formula & symmetry & theory & formation energy [eV/atom] \\
\hline
Mg$_3$CuAl$_3$Ge$_2$ & No. 189 & HSE & -0.18 \\
MoRu$_4$Ni$_3$ & No. 25 & PET-OMat-S (machine-learned potential) & 0.10 \\